gas-phase reaction WCl4 + H2 → WHCl3 + HCl by ωB97M-V//PBE0-D3(BJ) (remark: not checked against measurements) -> reaction enthalpy at 298 K 89.0 kJ/mol, reaction Gibbs free energy at 298 K and 1 bar 77 kJ/mol, reaction Gibbs free energy at 500 K and 1 bar 69 kJ/mol, reaction Gibbs free energy at 700 K and 1 bar 60 kJ/mol
the gas-phase reaction ZrCpCl3 → ZrCl3 + Cp by r²SCAN-D4//PBE0-D3(BJ) (remark: not checked against measurements) -> reaction enthalpy at 298 K 395.3 kJ/mol
gas-phase reaction TaI5 + H2O → TaI4(OH) + HI by ωB97M-V//PBE0-D3(BJ) (remark: not checked against measurements) -> reaction enthalpy at 298 K -21.6 kJ/mol, reaction Gibbs free energy at 298 K and 1 bar -27 kJ/mol, reaction Gibbs free energy at 500 K and 1 bar -32 kJ/mol, reaction Gibbs free energy at 700 K and 1 bar -37 kJ/mol
gas-phase reaction BH2N(C(CH3)(NCH3))(CH3) → CH3NC(CH3)NCH2 + BH3 by CCSD(T)//PBE0-D3(BJ) (remark: not checked against measurements) -> reaction enthalpy at 298 K 254.6 kJ/mol